Simulation summary

At the r²SCAN+SOC level, K2NaVOF5 [I4mm] shows a magnetization due to electron spin of 0.08 T.

At the r²SCAN+SOC level, Zr₃Co₆Si₂ [Im3̄m] shows a magnetization due to electron spin of 0.37 T.

According to r²SCAN+SOC, BiSnMoO6 [P42nm] has a magnetization due to electron spin of 0.10 T.

At the r²SCAN+SOC level, Co₃Ge [Fm3̄m] shows a magnetization due to electron spin of 1.12 T.

According to r²SCAN+SOC, Fe₆Ga₂C [P4/mmm] has a magnetization due to electron spin of 0.62 T.

According to r²SCAN+SOC, thiospinel MgTi₂S₄ has a magnetization due to electron spin of 0.17 T.

At the r²SCAN+SOC level, LaFe₂Ga [Pmma] shows a magnetization due to electron spin of 0.66 T.

According to r²SCAN+SOC, Fe3Ni20B6 [Fm-3m] has a magnetization due to electron spin of 0.60 T.

At the r²SCAN+SOC level, Rb₂RhCl₂F₄ [I4/mmm] shows a magnetization due to electron spin of 0.06 T.

At the r²SCAN+SOC level, SrWF6 [R-3] (remark: may be wrong, to judge by measurements) shows a magnetization due to electron spin of 0.17 T.

According to r²SCAN+SOC, C₂H₇GdO₈S [P1̄] has a magnetization due to electron spin of 0.47 T.

According to r²SCAN+SOC, TiVRuSn [F4̄3m] has a magnetization due to electron spin of 0.55 T.

At the r²SCAN+SOC level, ScCo₄Al [F4̄3m] shows a magnetization due to electron spin of 0.88 T.

At the r²SCAN+SOC level, RbK₂GdV₂O₈ [P3̄m1] shows a magnetization due to electron spin of 0.34 T.

According to r²SCAN+SOC, NbCo₄Au [F4̄3m] has a magnetization due to electron spin of 0.90 T.

According to r²SCAN+SOC, InPaV₂O₈ [I4̄] has a magnetization due to electron spin of 0.17 T.